- Si(100)-(2×1), with one H on each dimer atom, etch step (*Si)2(*SiH)Si• + HCl(g) → (*Si)2(*SiH)SiCl + H(g) (the dangling bond taking Cl from HCl), 1.18 nm² cell: r2SCAN+rVV10 (remark: its k-points omit Γ, so the gap may be too wide) HOMO level of the slab before the etch step (E_vac = 0) -5.10 eV, vacuum-aligned LUMO level of the starting slab -3.97 eV, top of the slab's occupied states relative to vacuum at the end of the step, with any evolved gas removed -5.46 eV
- β-Si3N4(0001) (F: 6.0 nm⁻², NH: 6.0 nm⁻²), etch step (*N)2SiF2 + CF4(g) → (*N)SiF3 + *N(CF3) (CF4 breaking the Si-N back bond; once the site has reacted with 1 HF; the site also has a dative bond to *NH2), periodic slab with a lateral area of 1.50 nm²: r2SCAN+rVV10 (remark: one edge is a state of the slab's back) HOMO level of the slab before the etch step (E_vac = 0) -6.47 eV, vacuum-aligned LUMO level of the starting slab -1.86 eV